Calculated properties

transition-state theory with Eckart tunneling on PBE0-D3(BJ)//ωB97X-D3(BJ) run on silyl-transfer reaction HfCl₄ + SiHCl₃ → Hf(SiCl₃)Cl₃ + HCl in the gas phase (remark: not checked against measurements) finished: log10 k at 100 °C (high-pressure limit, k in cm³ molecule⁻¹ s⁻¹) = -39.7, log10 k at 200 °C (high-pressure limit, k in cm³ molecule⁻¹ s⁻¹) = -34.4, log10 k at 300 °C (high-pressure limit, k in cm³ molecule⁻¹ s⁻¹) = -30.8, log10 k at 400 °C (high-pressure limit, k in cm³ molecule⁻¹ s⁻¹) = -28.3